- tetragonal FeNb₃Ta₄ [P4/mmm, tetragonal]: r2SCAN meta-GGA ε_2 at 3 eV excluding the intraband (Drude) term 16, ε_2 at 5 eV excluding the intraband (Drude) term 17
- Ca3EuV4O12 [Pm]: r2SCAN+U on-site magnetic moment m_Eu 6.27 Bohr magnetons
- monoclinic Fe₁₂Sc₂P₇ [Pm, monoclinic]: r2SCAN meta-GGA orbital-resolved DOS at E_F for Sc 3d (eV⁻¹ per Sc atom) 0.31, orbital-resolved DOS at E_F for Fe 3d (eV⁻¹ per Fe atom) 0.65, orbital-resolved DOS at E_F for P 3p (eV⁻¹ per P atom) 0.11
- monoclinic RuSnS [P2₁/c, monoclinic]: HSE06 hybrid DFT theoretical E_g^SOC 0.00 eV